Computed values

1. Ti2VS4Se2, sheet: PBE average nearest-neighbor distance ⟨d_NN⟩ 2.422 angstrom, thickness between the outermost atoms 3.043 angstrom, unit cell dimension a 3.386 angstrom, unit-cell edge length b 17.62 angstrom, ⟨d⟩ from the Ti site to its 6 NNs 2.476 angstrom